Calculated properties

Crystal; Space group; System; Theory; Remark; Result
gas-phase electron-impact dissociative ionization e + CHF2CHF2 → CHF2CF2⁺ + H + 2e; -; parent molecule: 1,1,2,2-tetrafluoroethane; B2GP-PLYP-D3(BJ)//ωB97X-D3(BJ); this method's mean absolute error is over its lab check's limit; thermochemical threshold Eth(0 K) 13.23 eV
an N vacancy near the interface of Si3N4 on the polar faces of Al0.25Ga0.75N; -; 4.0 Å into the amorphous Si3N4 from interface 2, the N face, (000-1), of Al0.25Ga0.75N against Si3N4, at a site bonded to 3 Si; HISS; "one site in one model; shallow levels aren't counted; the defect moves or rebonds away from this site"; "thermodynamically stable charge state for EF at the Al0.25Ga0.75N valence band maximum 3 e; stable charge state for the Fermi level at the Al0.25Ga0.75N conduction band minimum -1 e"
SiPh(OMe)3 adsorbed on α-cristobalite SiO2(101) with 4.9 single silanols per nm²; -; molecular adsorption, coverage 0.61 nm⁻²; ωB97M-V//r2SCAN+rVV10; the same calculation in r2SCAN+rVV10 missed its lab check; ΔE_ads (negative means binding) -1.13 eV
bare Ru(0001) versus methylated amorphous SiO2 (a model of SiOCH), with 2.8 Si-CH3 and 1.4 OH per nm²; -; "initial uptake of tricarbonyl(1,3-cyclohexadiene)ruthenium after the inhibitor aniline (100 Pa; a layer with a one-molecule gap in each cell wherever it stays), gas-phase precursor at a pressure of 10 Pa"; transition-state theory on r2SCAN+rVV10 (no better than guessing on published processes); "this method missed its lab check on sticking probabilities; first steps on ideal surfaces, not a film's selectivity; one patch of a glass that a learned potential made; the limits are for a further step that takes 1 s or no time; the slab may have a lower form; this approach missed its lab check on selectivity; uptake on Ru(0001) may be too high; uptake on SiOCH is rough"; "minimum log10 ratio of the uptake rate on Ru(0001) to that on SiOCH at 150 °C 14.6; minimum log10 ratio of the uptake rate on Ru(0001) to that on SiOCH at 250 °C 13.1; minimum log10 ratio of the uptake rate on Ru(0001) to that on SiOCH at 350 °C 12.0; maximum log10 ratio of uptake rates, Ru(0001) over SiOCH, at 150 °C (upper bound) 15.6; maximum log10 ratio of uptake rates, Ru(0001) over SiOCH, at 250 °C (upper bound) 15.1; maximum log10 ratio of uptake rates, Ru(0001) over SiOCH, at 350 °C (upper bound) 13.5"
CH3C(O)2CHC(CH)O(a) → CH3C(O)2CHC(C)O(a) + H(a) on the Ru(10-11) facet; -; -; RPBE//rev-vdW-DF2; not checked against measurements; reaction energy with each species adsorbed separately -0.50 eV
RuAl; Pm-3m; step along [1-10] on the (110) surface, unreconstructed, one layer high, from the vicinal (5 5 -1) surface with terraces 14.9 Å wide, second lowest-energy edge termination in PBEsol at midway chemical potentials, whose least coordinated atom is Ru with 7 neighbours, with 0.5 fewer Al atoms per period than the crystal and its terraces would have; RPBE on rescaled PBEsol geometries; "rough, as it depends on the slab's thickness; such dipoles came out smaller than the few measured ones"; step-induced dipole moment μ per edge repeat (μ > 0 lowers the work function) -0.012 D
dissociative attachment of a free electron to NHCl (gas phase, products NH⁻ and Cl); -; -; CCSD(T)//ωB97X-D3(BJ); not checked against measurements; thermochemical threshold Eth(0 K) 2.26 eV
gaseous Bi(vinyl)2; -; name: divinylbismuth; binary-encounter-Bethe (BEB) theory on Hartree-Fock orbitals with an ωB97M-V threshold; not checked against measurements; "electron-impact TICS at 50 eV 14.4 Å²; electron-impact TICS at 70 eV 14.6 Å²; electron-impact TICS at 100 eV 13.8 Å²; electron-impact TICS at 200 eV 10.5 Å²; electron-impact TICS at 500 eV 5.94 Å²; electron-impact TICS at 1000 eV 3.55 Å²"
a rearranged form of amorphous Al2O3 with OH, after replacing 1.8 OH per nm² by Br; -; 1.11 nm² cell; r2SCAN+rVV10; "a rebuilt layer, which a real surface needn't reach; one patch of a glass that a learned potential made"; number of broken back bonds per cell 9
hcp Ca; P63/mmc; -; DFT-r2SCAN; not checked against measurements; "spin-summed Fermi surface area 18.6 Å⁻²; vF (Fermi-surface average) 5.13 ×10⁵ m/s; N(EF) 1.20 states/(eV atom)"
InGaZnO4 (amorphous, quench rate = 3 K/ps); -; "O atom (bonded to 1 In, 1 Ga and 2 Zn; 3.26 Å from the defect) at interstitial H (charge -1; as H on metal; nearest metals Zn at 1.8 Å, In at 1.9 Å, Zn at 2.5 Å, In at 3.4 Å and Zn at 3.5 Å)"; DFT-r2SCAN; "such values missed their lab check; a learned potential made the glass; usually not the lowest form at this charge; includes a lasting rearrangement of the glass"; "electric quadrupole coupling constant C_Q of the O-17 nucleus -2.59 MHz; electric field gradient asymmetry parameter 0.69"
the gas-phase reaction GeMe3Et → GeHMe3 + C2H4; -; -; PBE0-D3(BJ); -; "absolute wavenumber of the transition state's imaginary normal mode 934 1/cm; transition-state C-H bond length (bond being broken) 1.644 angstrom; transition-state Ge-C bond length (bond being broken) 2.440 angstrom; length of the incipient Ge-H bond at the first-order saddle point 1.756 angstrom"
Ta(NH3)Cl2(ads) → Ta(NH3)Cl(ads) + Cl(ads) on ε-TaN(10-11) (N termination); -; -; optB88-vdW//rev-vdW-DF2; this method puts whole depositions too far uphill; reaction energy with each species adsorbed separately -0.37 eV
elementary step CH3OH* → CH3O* + H* on the Al-terminated (110) surface of γ-TiAl; -; -; harmonic transition-state theory on r2SCAN+rVV10//rev-vdW-DF2; "the same calculation in rev-vdW-DF2 missed its lab check on barriers; the slab's lower magnetic state isn't used"; "log10 of the rate constant of the forward reaction in s⁻¹ at 200 °C 10.2; log10 of the rate constant of the forward reaction in s⁻¹ at 300 °C 10.7; log10 of the rate constant of the forward reaction in s⁻¹ at 400 °C 11.0; log10 of the reverse rate constant in s⁻¹ at 300 °C, per site at unit coverages -0.8; log10 γ at 300 °C, γ = reaction probability per gas-surface collision 0.0"
Si0.5Ge0.5(100)-(2×1), with one Cl on each dimer atom versus amorphous SiO2 with 4.1 OH per nm²; -; initial uptake of SiH4 with no inhibitor, gas-phase precursor at a pressure of 10 Pa; transition-state theory on rev-vdW-DF2//r2SCAN+rVV10 (no better than guessing on published processes); "this method missed its lab check on sticking probabilities; first steps on ideal surfaces, not a film's selectivity; one patch of a glass that a learned potential made; the limits are for a further step that takes 1 s or no time; the slab has a lower form; this approach missed its lab check on selectivity"; "common logarithm of the uptake rate on Cl-terminated SiGe normalized to that on SiO2 (lower limit, 400 °C) -8.4; common logarithm of the uptake rate on Cl-terminated SiGe normalized to that on SiO2 (lower limit, 500 °C) -9.0; common logarithm of the uptake rate on Cl-terminated SiGe normalized to that on SiO2 (lower limit, 600 °C) -9.5; high end of the range of log10 uptake rate ratios for Cl-capped SiGe over SiO2 at 400 °C 0.5; high end of the range of log10 uptake rate ratios for Cl-capped SiGe over SiO2 at 500 °C 0.5; high end of the range of log10 uptake rate ratios for Cl-capped SiGe over SiO2 at 600 °C 0.6"
polar Pca2₁ phase of ZrO2 with 6.25 cat.% Al and compensating vacancies on 1.56% of O sites; -; film constrained in plane to the (001) net of the polar phase, biaxially strained by -2%, own lowest-energy orientation, alloy modeled by one Zr30Al2O63 SQS; HSE06 on r2SCAN+rVV10 geometries; not checked against measurements; "shift of the highest occupied level from its position in the polar Pca2_1 film, using anion alignment -0.10 eV; anion-aligned conduction band edge, with the polar Pca21 film's conduction band edge as zero -0.16 eV"
W 3-atom cluster supported on TiN(111) with a complete NH layer occupying the next layer of N sites; -; most stable 3D or vertical isomer; r2SCAN+rVV10; an idealized termination; "shortest W-W bond length in the cluster 2.37 angstrom; shortest distance to a surface N atom 1.99 angstrom; total Bader charge of the cluster 1.70 e; cluster net spin magnetic moment from Hirshfeld analysis 0.5 μ_B; energy to detach the cluster from the support with its shape held frozen (positive if bound) 7.16 eV"
the gas-phase reaction SiF(NMe2)3 → Si(NMe2)3 + F; -; -; a collision-limit estimate on ωB97M-V//PBE0-D3(BJ); not checked against measurements; "upper-bound log10 k(p→∞) at 200 °C, with k in s⁻¹ -57.8; upper-bound log10 k(p→∞) at 300 °C, with k in s⁻¹ -44.6; upper-bound log10 k(p→∞) at 400 °C, with k in s⁻¹ -35.4"
boron nitride (BN); F-43m; C substitutional on N (C(N)); DD-RSH-CAM; "a charge may not be stable; a lower state may be missing; a further charge may be stable; this method missed its lab check"; "max. stable charge state q 1 e; lowest stable charge state -1 e"
a free-standing (001) film of 6 cation layers cut from tetragonal (P42/nmc) Hf0.5Zr0.5O2; -; indexed on a 3.6 × 3.6 × 5.2 Å cell, Hf and Zr in alternate planes, at +3% biaxial strain, bare, held to its symmetry; r2SCAN on r2SCAN+rVV10 geometries; not checked against measurements; E_rel of the parent bulk at equal strain (ref. unstrained bulk m-phase, P21/c) 207.1 meV per cation
elementary step SiH3Br* → SiH3* + Br* on Si-terminated MoSi2(10-11) (hexagonal phase); -; -; harmonic transition-state theory on r2SCAN+rVV10//rev-vdW-DF2; "the same calculation in rev-vdW-DF2 missed its lab check on barriers; the saddle is mainly another motion than the bond's breaking; further bonds break past the saddle"; "log10 of the rate constant of the forward reaction in s⁻¹ at 200 °C 9.7; log10 of the rate constant of the forward reaction in s⁻¹ at 300 °C 10.1; log10 of the rate constant of the forward reaction in s⁻¹ at 400 °C 10.3; log10 γ at 300 °C, γ = reaction probability per gas-surface collision -2.1"
MgO; Fm-3m; interstitial N; r2SCAN with HSE06 band edges; "a lower state may be missing; such peaks were too low in GaN"; photoluminescence peak energy for radiative recombination of a valence-band hole with the defect in charge state -1 2.51 eV
wurtzite GaN doped with 8.33% Sc on the cation sites; -; biaxially strained (+3%) (0001) film, single Ga44Sc4N48 SQS, coherent polarization reversal through the layered hexagonal phase; DFT (LDA); not checked against measurements; "switching barrier Eb 362.1 meV per formula unit; energy of the polarization-reversed state with respect to the starting state, for a fixed dopant arrangement 0.0 meV per formula unit"
gas-phase dissociation As(NMe2)3 → As(NMe2)2 + NMe2; -; -; PBE0-D3(BJ)//ωB97X-D3(BJ); not checked against measurements; bond dissociation energy (BDE) at 0 K 2.31 eV